crystal  space group  method  modulus of elasticity in shear [GPa]  Young's modulus of elasticity [GPa]
Cd1 Hg4 Se1 Te4  I4̄, No. 82  r²SCAN+rVV10  13  36
Ni3Sn-type Ti₃In  -  r2SCAN  49  130
CuHg2BSe4  I-42m  r²SCAN+rVV10  20  54
C4 Hf1 Sc5  C2/m, No. 12  r²SCAN+rVV10  89  215
BaCuSe2  P21/c  r²SCAN+rVV10  21  56
N3 Ta1 Zn2  Cmc2₁, No. 36  r²SCAN+rVV10  59  159
Fe3 Ga1 Li4 O8  R3̄m, No. 166  r²SCAN+U+rVV10  84  209
Al2 Ge2 Mg1  P3̄m1, No. 164  r2SCAN  40  100
Mo1 O48 Pb15 Zr16  P1, No. 1  r2SCAN  53  137
Ba7 Bi1 O48 Ru16  P31m, No. 157  r2SCAN  36  96
Bi1 Tb1 Te3  R3m, No. 160  r²SCAN+rVV10  20  48
Gd2Te5  Cmcm  r²SCAN+rVV10  26  66
Ge4 Hf2 Ti3  P2₁/c, No. 14  r²SCAN+rVV10  96  236
Al24 Ga7 Mn1 N32  Cm, No. 8  r2SCAN  98  254
Cu3 S1 Se2 Ta1 Te1  Cm, No. 8  r2SCAN  25  63
gamma′-TiCo₃  -  PBEsol  114  294